With PBEsol, we obtain for Ge5 S2 Se2 Te1 (space group R3m) (remark: doubtful: it relaxed to a cell whose proportions differ from the given one's by over 8%) a ΔH$_{f}$ of -0.2 eV per atom.